Calculated properties

crystal, case, functional, remark, log10 of the Ru(0001)/ZrO2 uptake rate ratio at 150 °C, log10 of the Ru(0001)/ZrO2 uptake rate ratio at 250 °C, log10 of the Ru(0001)/ZrO2 uptake rate ratio at 350 °C
"bare Ru(0001) versus hydroxylated monoclinic ZrO2(-111), with 4.5 bridging OH per nm²", "initial uptake of bis(ethylcyclopentadienyl)ruthenium after the inhibitor acetylacetone (enol) (100 Pa; a layer with a one-molecule gap in each cell wherever it stays), precursor at 10 Pa", transition-state theory on optB88-vdW//r2SCAN+rVV10 (no better than guessing on published processes), "r2SCAN+rVV10 missed its lab check on sticking probabilities; first steps on ideal surfaces, not a film's selectivity; this approach missed its lab check on selectivity; uptake on Ru(0001) may be too high; uptake on ZrO2 may be too low", 15.5, 13.0, 11.0